Calculations on the gas-phase dissociative electron attachment e⁻ + SrCp → Sr + Cp⁻ with B2GP-PLYP-D3(BJ)//ωB97X-D3(BJ) (remark: not checked against measurements) yield an E_th (thermochemical, 0 K) of 1.22 eV.

Calculations on the gas-phase ion-pair formation e⁻ + Cu(acac)(CO) → Cu(acac)⁻ + CO⁺ + e⁻ (acac: acetylacetonato) with PBE0-D3(BJ)//ωB97X-D3(BJ) (remark: not checked against measurements) yield an E_th (thermochemical, 0 K) of 15.21 eV.

With PBE0-D3(BJ)//ωB97X-D3(BJ), we obtain for the gas-phase ion-pair formation e⁻ + AcOnBu → CH3CH2CH2CH2OCO⁺ + CH3⁻ + e⁻ (parent molecule: butyl acetate) (remark: not checked against measurements) an E_th (thermochemical, 0 K) of 10.91 eV.

Calculations on the gas-phase dissociative electron attachment e⁻ + AlMe2(iBu) → AlMe(iBu) + CH3⁻ with ωB97M-V//ωB97X-D3(BJ) (remark: not checked against measurements) yield an E_th (thermochemical, 0 K) of 3.59 eV.

Calculations on the gas-phase dissociative ionization e⁻ + SiF2(SMe) → SiF2⁺ + SMe + 2 e⁻ with B2GP-PLYP-D3(BJ)//ωB97X-D3(BJ) (remark: not checked against measurements) yield an E_th (thermochemical, 0 K) of 12.29 eV.

With PBE0-D3(BJ)//ωB97X-D3(BJ), we obtain for the gas-phase ionizing electron–SnCl3(O2CH) collision yielding SnCl3 + O2CH⁺ + 2e (fragment ion rearranged) (remark: not checked against measurements) an E_th (thermochemical, 0 K) of 11.03 eV.

Calculations on the gas-phase ion-pair formation e⁻ + SiH3(nBu) → SiH3⁻ + nBu⁺ (rearranged) + e⁻ with B2GP-PLYP-D3(BJ)//ωB97X-D3(BJ) (remark: not checked against measurements) yield an E_th (thermochemical, 0 K) of 9.35 eV.

With PBE0-D3(BJ)//ωB97X-D3(BJ), we obtain for the gas-phase dissociative ionization e⁻ + SnMe2 → SnMe + CH3⁺ + 2 e⁻ (remark: not checked against measurements) an E_th (thermochemical, 0 K) of 12.29 eV.

Calculations on the gas-phase dissociative electron attachment e⁻ + Si(OMe)3(OPh) → Si(OMe)3 + OPh⁻ with ωB97M-V//ωB97X-D3(BJ) (remark: not checked against measurements) yield an E_th (thermochemical, 0 K) of 2.44 eV.

With ωB97M-V//ωB97X-D3(BJ), we obtain for the gas-phase dissociative ionization e⁻ + GeCpMe3 → GeMe3 + Cp⁺ + 2 e⁻ (remark: not checked against measurements) an E_th (thermochemical, 0 K) of 11.08 eV.

Calculations on the gas-phase electron-impact dissociative ionization e + SeF2 → SeF⁺ + F + 2e with PBE0-D3(BJ)//ωB97X-D3(BJ) (remark: not checked against measurements) yield an E_th (thermochemical, 0 K) of 13.24 eV.

With CCSD(T)//ωB97X-D3(BJ), we obtain for the gas-phase dissociative ionization e⁻ + CoCl2(PH3) → CoCl(PH3) + Cl⁺ + 2 e⁻ (remark: not checked against measurements) an E_th (thermochemical, 0 K) of 16.34 eV.

With ωB97M-V//ωB97X-D3(BJ), we obtain for the gas-phase electron-impact dissociative ionization e + TaH2Cl2 → TaH2Cl⁺ + Cl + 2e (remark: not checked against measurements) an E_th (thermochemical, 0 K) of 12.79 eV.

Calculations on the gas-phase dissociative ionization e⁻ + CuF(dmap) → Cu(dmap) + F⁺ + 2 e⁻ (dmap: 1-dimethylamino-2-propoxo) with B2GP-PLYP-D3(BJ)//ωB97X-D3(BJ) (remark: not checked against measurements; the double hybrid and the other functionals disagree) yield an E_th (thermochemical, 0 K) of 21.30 eV.

With PBE0-D3(BJ)//ωB97X-D3(BJ), we obtain for the gas-phase ion-pair formation e⁻ + ZnH(SiMe3) → Zn(SiMe3)⁺ + H⁻ + e⁻ (remark: not checked against measurements) an E_th (thermochemical, 0 K) of 8.38 eV.

With ωB97M-V//ωB97X-D3(BJ), we obtain for the gas-phase dissociative electron attachment e⁻ + SeMe(CF3) → SeMe⁻ + CF3 (remark: not checked against measurements) an E_th (thermochemical, 0 K) of 1.13 eV.

Calculations on the gas-phase ion-pair formation e⁻ + InCl(OtBu) → In(OtBu)⁺ + Cl⁻ + e⁻ with ωB97M-V//ωB97X-D3(BJ) (remark: not checked against measurements) yield an E_th (thermochemical, 0 K) of 6.63 eV.

With PBE0-D3(BJ)//ωB97X-D3(BJ), we obtain for the gas-phase dissociative ionization e⁻ + Mo(CO)2(NO) → Mo(CO)(NO)⁺ + CO + 2 e⁻ (remark: not checked against measurements) an E_th (thermochemical, 0 K) of 8.97 eV.

With PBE0-D3(BJ)//ωB97X-D3(BJ), we obtain for the gas-phase dissociative ionization e⁻ + Cu(acac)(OH2) → Cu(acac)⁺ + H2O + 2 e⁻ (acac: acetylacetonato) (remark: not checked against measurements; the double hybrid and the other functionals disagree) an E_th (thermochemical, 0 K) of 8.15 eV.

With CCSD(T)//ωB97X-D3(BJ), we obtain for the gas-phase dissociative electron attachment e⁻ + GeH3(SMe) → GeH3 + SMe⁻ (remark: not checked against measurements) an E_th (thermochemical, 0 K) of 1.35 eV.

Calculations on neutral loss of CO on electron ionization of gaseous RuI(CO) (products: RuI⁺ + CO + 2 e⁻) with r2SCAN-D4//ωB97X-D3(BJ) (remark: not checked against measurements; a ground state's spin is unsure) yield an E_th (thermochemical, 0 K) of 9.91 eV.

With r2SCAN-D4//ωB97X-D3(BJ), we obtain for the gas-phase dissociative electron attachment e⁻ + TeCl → Te + Cl⁻ (remark: not checked against measurements) an E_th (thermochemical, 0 K) of -0.85 eV.

With ωB97M-V//ωB97X-D3(BJ), we obtain for the gas-phase dissociative ionization e⁻ + Hf(SiH3)(OMe)3 → Hf(OMe)3 + SiH3⁺ + 2 e⁻ (remark: not checked against measurements) an E_th (thermochemical, 0 K) of 10.94 eV.

Calculations on the gas-phase dissociative electron attachment e⁻ + GaMe2(NiPr2) → GaMe(NiPr2)⁻ + CH3 with ωB97M-V//ωB97X-D3(BJ) (remark: not checked against measurements) yield an E_th (thermochemical, 0 K) of 2.02 eV.

Calculations on the gas-phase DEA channel RuH2(CO)2 + e⁻ → RuH2(CO)⁻ + CO with ωB97M-V//ωB97X-D3(BJ) (remark: not checked against measurements) yield an E_th (thermochemical, 0 K) of 0.57 eV.

Calculations on the gas-phase dissociative electron attachment e⁻ + Si(iPr)Cl3 → SiCl3 + iPr⁻ with r2SCAN-D4//ωB97X-D3(BJ) (remark: not checked against measurements) yield an E_th (thermochemical, 0 K) of 3.76 eV.

With ωB97M-V//ωB97X-D3(BJ), we obtain for the gas-phase dissociative electron attachment e⁻ + tBu-dad → (CH3)3CNCHCNC(CH3)3 + H⁻ (parent molecule: 1,4-di-tert-butyl-1,4-diazabutadiene) (remark: not checked against measurements) an E_th (thermochemical, 0 K) of 3.22 eV.

With B2GP-PLYP-D3(BJ)//ωB97X-D3(BJ), we obtain for the electron-induced dipolar dissociation of gaseous NCl3 into Cl⁻ and NCl2⁺ (remark: not checked against measurements) an E_th (thermochemical, 0 K) of 7.87 eV.

Calculations on the gas-phase dissociative electron attachment e⁻ + Si(NMe2)2(OiPr) → Si(NMe2)(OiPr) + NMe2⁻ with r2SCAN-D4//ωB97X-D3(BJ) (remark: not checked against measurements) yield an E_th (thermochemical, 0 K) of 1.51 eV.

With PBE0-D3(BJ)//ωB97X-D3(BJ), we obtain for the appearance of H⁺ from gaseous PH2 under electron impact (co-products: PH + 2 e⁻) (remark: not checked against measurements) an E_th (thermochemical, 0 K) of 16.83 eV.

With r2SCAN-D4//ωB97X-D3(BJ), we obtain for the gas-phase dissociative ionization e⁻ + W(NtBu)(NMe2) → W(NtBu) + NMe2⁺ + 2 e⁻ (remark: not checked against measurements; a ground state's spin is unsure; the ion is taken intact, though it has a lower isomer) an E_th (thermochemical, 0 K) of 12.27 eV.

Calculations on the gas-phase dissociative electron attachment e⁻ + Sb(NMe2)2 → Sb(NMe2)⁻ + NMe2 with CCSD(T)//ωB97X-D3(BJ) (remark: not checked against measurements) yield an E_th (thermochemical, 0 K) of 1.05 eV.